First-principles data

| Compound | Symmetry | Case | Method | Remark | Result |
|---|---|---|---|---|---|
| cubic BAs | F-43m, #216 | sodium at an interstitial site (Na(i)), charge +1, no free-carrier scattering | r²SCAN + T-matrix and Boltzmann transport | this method missed its lab check on dopants that give free carriers | defect density required to reduce the lattice thermal conductivity by 10% at room temperature 4.7e+17 per cm³; defect density required to reduce the lattice thermal conductivity by 50% at room temperature 5.3e+18 per cm³ |
| nitrogen outdiffusion at the rhodium (111) surface | - | the most weakly bound atom of an adsorbed layer of 5.3 N atoms/nm² (3 per cell), with the others left on the surface, from its most stable site 2.15 to 4.3 Å deep to that up to 2.15 Å deep | RPBE on rescaled rev-vdW-DF2 geometries | not checked against measurements | energy barrier for the entire pathway, neglecting zero-point vibrational energy 1.41 eV |
| 1T-SnS2 monolayer, free-standing, with one top-side S point vacancy and one Cr atom | - | - | rev-vdW-DF2 on r²SCAN+rVV10 geometries | not checked against measurements; a trap on the path costs more to leave; from below, a trap on the path costs more to leave | energy barrier for penetration through the sheet from above, measured from the landing site 0.37 eV; ΔE‡ for upward passage through the sheet, relative to the landing site on the lower face 0.73 eV |
| amorphous In-Ga-Zn oxide (In:Ga:Zn = 2:1:2) | - | In atom (neighbours O at 2.09, 2.17, 2.18, 2.19, 2.23 and 2.25 Å; nearest metal Zn at 3.02 Å; 5.12 Å from the defect) at an O vacancy (charge +1; the missing O was bonded to 2 Ga and 1 Zn; nearest metals Ga at 1.6 Å, Zn at 2.2 Å, Ga at 2.7 Å, Zn at 2.9 Å and Ga at 3.4 Å) | HSE06 on r²SCAN geometries | not checked against measurements; a learned potential made the glass; this method's Ga and In couplings were 30 to 70% too small in two measured radicals; the isotropic part lacks core polarization; this form is never the stable one in HSE06 | ¹¹⁵In Fermi contact hyperfine coupling 32.8 MHz; A_min(¹¹⁵In) (hyperfine principal value of smallest magnitude) 31.6 MHz; A_mid(¹¹⁵In) (hyperfine principal value of intermediate magnitude) 31.7 MHz; ¹¹⁵In A-tensor principal value (largest by absolute value) 35.1 MHz |
| N-covered RuAl(110) at a coverage of 8.0 N atoms/nm², starting from the clean surface | - | 1.00 nm² cell | r²SCAN+rVV10 | r2SCAN+rVV10's magnetism here may be an artefact; this coverage is unstable against its neighbours, or a lower structure was missed | mean Bader charge (added N bonded to 1 Al and 2 Ru) -1.24 e; mean N-Ru bond length (added N bonded to 1 Al and 2 Ru) 1.896 Å; mean N-Al bond length (added N bonded to 1 Al and 2 Ru) 1.865 Å |
| clean Pt(111) surface after uptake of 22.5 H atoms/nm² | - | 0.80 nm² cell | r²SCAN+rVV10 | a rebuilt layer, which a real surface needn't reach; from a provisional projection; r2SCAN+rVV10's magnetism here may be an artefact | avg. ICOHP(Pt–Pt) of intact backbonds before modification (lifted surface Pt bound to 6 added H) -1.17 eV; post-modification mean ICOHP of intact back-bonds to Pt, for lifted surface Pt bonded to 6 added H -0.67 eV |
| hydroxylated (0001) surface of α-Al2O3 with a bridging OH density of 15.3 nm⁻² | - | surface O atom (bonded to H and 2 Al, and to Ti of the adsorbate; donating 2 H bonds to O; level with the adsorbate-free surface's top heavy atom; O-Al 1.86 to 2.02 Å, O-adsorbate Ti 2.20 Å) beside the adsorbed product of the step O-H* + TiCl4 → O-TiCl3* + HCl, coverage 0.73 per nm² | PBEsol ΔSCF on r²SCAN+rVV10 geometries | its lab check passed, but had no case like this; the product may have lower forms | oxygen 1s ionisation energy referred to the adsorbate-free surface's vacuum level after calibration against a single measured line 535.80 eV; ΔBE(O 1s) vs. the substrate peak 1.46 eV |
| Co(CH2CHCH2)(CO)3 + AlH3 → CoH(CO)3 + AlH2(CH2CHCH2) (gas-phase ligand exchange) | - | - | transition-state theory with Eckart tunneling on PW6B95-D3(BJ)//ωB97X-D3(BJ) | not checked against measurements | base-10 logarithm of the limiting high-pressure rate constant k∞ in cm³ molecule⁻¹ s⁻¹ at 100 °C -17.4; base-10 logarithm of the limiting high-pressure rate constant k∞ in cm³ molecule⁻¹ s⁻¹ at 200 °C -16.5; base-10 logarithm of the limiting high-pressure rate constant k∞ in cm³ molecule⁻¹ s⁻¹ at 300 °C -15.8; base-10 logarithm of the limiting high-pressure rate constant k∞ in cm³ molecule⁻¹ s⁻¹ at 400 °C -15.3 |
| an isolated pair of neutral Ne and Sr atoms | - | lowest electronic state found, relative to the separate atoms | scalar-relativistic LDA | not checked against measurements | V(r = 1.1 Å) 45.45 eV; V(r = 1.2 Å) 31.07 eV; V(r = 1.3 Å) 21.15 eV; V(r = 1.4 Å) 14.23 eV; V(r = 1.5 Å) 9.455 eV; V(r = 1.6 Å) 6.213 eV |
| orthorhombic barium palladium antimonide BaPdSb2 | Cmcm, #63 | r2SCAN structure, axes a < c < b | GGA-PBEsol | without dispersion, so weakly bound layers or chains may lie too far apart | G/A (ballistic) across (111) 0.307 ×10¹⁵ S/m² |
| Mo(OH)Cl4 on tetragonal MoSi2(112) with Si termination | - | - | rev-vdW-DF2 | this method missed its lab check | formation energy (reference phases: Mo(s), HCl(g), H2O(g), H2(g)) -4.25 eV |
| atomic F adsorbed on Mo(111) | - | - | detailed balance with unit sticking on r²SCAN+rVV10//rev-vdW-DF2 | the same calculation in rev-vdW-DF2 missed its lab check on binding energies | base-10 logarithm of the desorption rate constant in s⁻¹ at 200 °C -41.0; base-10 logarithm of the desorption rate constant in s⁻¹ at 300 °C -31.4; base-10 logarithm of the desorption rate constant in s⁻¹ at 400 °C -24.6 |
| clean NiSi(010) (Pnma setting, b the shortest axis) | - | HfCl4 adsorbed, 1.13 nm² cell | transition-state theory on r²SCAN+rVV10 | not checked against measurements; includes a rearrangement of the surface; the slab has a lower form | activation energy of non-dissociative desorption at 250 °C (Arrhenius) 2.11 eV; log10 of the desorption prefactor of the molecularly adsorbed species in s⁻¹ at 250 °C 18.1; lg(k_des/s⁻¹), molecular desorption, T = 150 °C -7.1; lg(k_des/s⁻¹), molecular desorption, T = 250 °C -2.3; lg(k_des/s⁻¹), molecular desorption, T = 350 °C 1.0; lg(k_des/s⁻¹), molecular desorption, T = 450 °C 3.3 |
| the gas-phase dissociative electron attachment e⁻ + CH2=CHCN → C2H3⁻ + CN | - | parent molecule: acrylonitrile | B2GP-PLYP-D3(BJ)//ωB97X-D3(BJ) | not checked against measurements | Eth (thermochemical, 0 K) 5.23 eV |
| clean amorphous HfO2 | - | reaction Hf(NMe2)4 → Hf(NMe2)3* + NMe2* (Hf(NMe2)4 = tetrakis(dimethylamido)hafnium), 1.19 nm² cell, gas at 10 Pa | transition-state theory on optB88-vdW//r²SCAN+rVV10 | r2SCAN+rVV10 missed its lab check on sticking probabilities; one patch of a glass that a learned potential made; other bonds change too; the adsorbed molecule has a nearly broken bond | log10(r_net / s⁻¹) per site at 150 °C, competing reactions neglected 4.1; log10(r_net / s⁻¹) per site at 250 °C, competing reactions neglected 4.1; log10(r_net / s⁻¹) per site at 350 °C, competing reactions neglected 4.0; log10(r_net / s⁻¹) per site at 450 °C, competing reactions neglected 4.0 |
| the gas-phase reaction ZnCl(OEt) → ZnCl(OH) + C2H4 | - | - | r²SCAN-D4//PBE0-D3(BJ) | not checked against measurements | ΔH‡ (298 K), one step 231.2 kJ mol⁻¹ |
| gas-phase reaction SeH(tBu) → SeH2 + Me2C=CH2 | - | - | ωB97M-V//PBE0-D3(BJ) | not checked against measurements; the program warned about an electronic state | ΔH‡ (298 K), one step 232.4 kJ mol⁻¹; ΔG^‡ for one step at 298 K, 1 bar 226 kJ mol⁻¹; ΔG^‡ for one step at 500 K, 1 bar 223 kJ mol⁻¹; ΔG^‡ for one step at 700 K, 1 bar 220 kJ mol⁻¹ |
| free pair of neutral chlorine and osmium atoms | - | lowest electronic state found, classical scattering by the repulsive part of the potential, by centre-of-mass energy | scalar-relativistic ωB97M-V | not checked against measurements | transport cross-section σtr at E = 100 eV 4.05 Å²; transport cross-section σtr at E = 300 eV 2.58 Å²; transport cross-section σtr at E = 1000 eV 1.40 Å²; transport cross-section σtr at E = 3000 eV 0.719 Å² |
| amorphous In-Ga-Zn oxide (In:Ga:Zn = 2:2:1) | - | Zn atom (bonded to 5 O at 1.99 to 2.44 Å), defect-free, quenched sample 6 | r²SCAN | such values missed their lab check; a learned potential made the glass | C_Q (e²qQ/h) of ⁶⁷Zn -16.5 MHz; EFG asymmetry parameter η 0.88 |
| tetragonal tungsten nitride W2N | I41/amd, #141 | r2SCAN structure | r²SCAN + Boltzmann transport with a constant mean free path | not checked against measurements; the lattice has imaginary phonons at 295 K in one or more functionals | orbital contribution to the transverse MR ratio (3-axis avg., B·λ = 100 T·nm) 1.1 %; orbital contribution to the transverse MR ratio (3-axis avg., B·λ = 1000 T·nm) 38 %; longitudinal Lorentz-force magnetoresistance Δρ/ρ0 (three-axis mean, B × mean free path = 100 T nm) 0.51 %; longitudinal Lorentz-force magnetoresistance Δρ/ρ0 (three-axis mean, B × mean free path = 1000 T nm) 16 % |
| solid Ru(C9H12)(C10H8) (C9H12 has SMILES C1=CC2CC=CC(C1)C2, C10H8 has SMILES c1ccc2ccccc2c1) | - | molecular crystal, space group P-1, 2 formula units per primitive cell | PBE0-D4//rev-vdW-DF2 | the same calculation in rev-vdW-DF2 missed its lab check on differences between like compounds | energy of sublimation in the static-lattice approximation 111.5 kJ mol⁻¹; molar sublimation enthalpy Δ_subH_m(298 K) 106.7 kJ mol⁻¹; D4 contribution to ΔE_sub (static) 124.8 kJ mol⁻¹ |
| Ti-doped polar orthorhombic ZrO2 (Pca2₁) with Ti on 6.25% of cation sites | - | (111) film at -3% biaxial strain, one quasi-random Zr30Ti2O64 cell | GGA-PBEsol | not checked against measurements | εr^S (static, mean) 26.3; out-of-plane static dielectric constant at fixed strain 28.6; ε∞ (mean) 5.67; long-axis (a) static dielectric constant, strain-clamped 22.4; ε22(0), electronic plus ionic, at fixed strain 27.7; static k value along the polar c axis at fixed strain 28.8 |
| CH3C(CH3)CH3 adsorbed on N-terminated ε-TaN(10-11) | - | - | rev-vdW-DF2 | - | net charge of the adsorbed species by Bader analysis -0.46 e; work function shift on adsorption at 1 adsorbate per 1.12 nm² -0.42 eV; highest unscaled harmonic adsorbate frequency ω_max 3023 1/cm |
| Nb(110) with its terrace covered by 7.3 F per nm² | - | etch step *NbF3 + *F → NbF4(g) (the Nb is an adatom, and takes F from the terrace), 1.23 nm² cell | rev-vdW-DF2//r²SCAN+rVV10 | not checked against measurements; the open-shell product is less sure; the saddle may be that of another motion | effective activation energy Ea,eff (largest uphill climb from any state to a later one, desorption included) 2.92 eV |
| F-for-O substitution in the Ti3AlC(001)/a-HfO2/Ti3AlC(001) stack | - | 8.6 Å from the electrode's outer plane at interface 1, in the amorphous HfO2, at a site bonded to 3 Hf, 7.2×10¹³ per cm² | LAK | one site in one model | number of electrons the electrode gains from the defect, from Bader analysis 0.07; net atomic charge of F from Bader analysis -0.82 e |
| the reaction Al(CH3CH(CH2)CH3)(Cp)* → Al(Cp)* + CH3CH(CH2)CH3* on Al-terminated γ-TiAl(110) | - | - | RPBE//rev-vdW-DF2 | this method puts whole depositions too far uphill | reaction energy at infinite separation of the adsorbed species -0.36 eV |
| MgPd5P | P4/mmm | r2SCAN structure | r²SCAN | - | ρ₀λ product along a (constant mean free path approximation) 21.7 ×10⁻¹⁶ Ω m²; product of bulk resistivity and electron mean free path for current along c, with constant mean free path 13.9 ×10⁻¹⁶ Ω m²; product of bulk resistivity and electron mean free path ρ0λ (constant λ, conductivity averaged over directions) 18.3 ×10⁻¹⁶ Ω m² |
| gas-phase dissociative ionization e⁻ + AlMe(NHMe) → AlMe + NHMe⁺ (rearranged) + 2 e⁻ | - | - | B2GP-PLYP-D3(BJ)//ωB97X-D3(BJ) | not checked against measurements | Eth (thermochemical, 0 K) 8.66 eV |
| monoclinic ZrO2 | - | silicon-for-zirconium substitution paired with hydrogen at an interstitial site (Si(Zr)–H(i)), charge -1, C1 symmetry, local vibrational mode: the highest of 6, mainly a stretch of Si-H | HSE06 at r²SCAN's lattice | - | mode frequency (harmonic) 2696 1/cm |
| amorphous phase of In-Ga-Zn-O with 1:1:2 cation stoichiometry | - | Zn atom (neighbours O at 1.98, 1.98, 2.00 and 2.27 Å; nearest metal Ga at 2.83 Å; 2.04 Å from the defect) at an O vacancy (charge +1; the missing O was bonded to 1 In and 2 Zn; nearest metals Zn at 2.0 Å, Zn at 2.3 Å, In at 2.3 Å, Ga at 3.3 Å and Ga at 3.5 Å) | LAK on r²SCAN geometries | not checked against measurements; a learned potential made the glass; it may ionize in a larger cell; the isotropic part lacks core polarization; this form is never the stable one in HSE06 | isotropic value of the ⁶⁷Zn hyperfine A tensor 57.6 MHz; smallest-magnitude principal value of the ⁶⁷Zn hyperfine tensor 55.6 MHz; intermediate-magnitude principal value of the ⁶⁷Zn hyperfine tensor 56.6 MHz; zinc-67 principal hyperfine parameter A of largest magnitude 60.7 MHz |
| amorphous phase of In-Ga-Zn-O with 4:2:3 cation stoichiometry | - | O atom (bonded to 2 In and 1 Zn; to 2 In and 2 Zn without the defect; 3.56 Å from the defect) at an O vacancy holding two H (charge +2; as one H on metal and a hydroxyl; the missing O was bonded to 3 In and 1 Zn; nearest metals In at 2.0 Å, Zn at 2.1 Å, In at 2.3 Å, In at 2.7 Å and Ga at 3.1 Å) | LAK on r²SCAN geometries | such values missed their lab check; a learned potential made the glass | ¹⁷O quadrupole coupling constant (C_Q) 5.39 MHz |
| H on Se's site in free-standing monolayer 2H-WSe2 | - | - | r²SCAN+rVV10 | such values missed their lab check | trap level Et − Ev (1+/0) 0.38 eV; trap depth Ec − Et (1+/0) 1.32 eV; ε(+1/0) vs. vacuum -4.96 eV; trap level Et − Ev (0/1-) 1.38 eV; trap depth Ec − Et (0/1-) 0.32 eV; ε(0/-1) vs. vacuum -3.96 eV |